Simulation summary

Task: estimate the linear response in r2SCAN result for TmTa5B12 (space group P6/mmm).
Answer: electron-phonon interaction constant λ 0.52